an O vacancy with added F near the interface of SiO2 on 4H-SiC(11-20), 0.6 Å into the amorphous SiO2 from interface 1
functional: DFT-HSE06
remark: one site in one model; a metastable level; this method missed its lab check
transition level above valence band of 4H-SiC (+1/0): 2.90 eV
transition level above valence band of 4H-SiC (0/-1): 1.90 eV